| Formula | Space group | Case | Method | D(E) averaged from about 0.4 eV below to about 0.4 eV above E$_{F}$ [states/eV per atom] |
|---|---|---|---|---|
| HfRh3 | Pm-3m | Ta substituting for Hf, 1 in 8 | DFT (PBE) | 0.877 |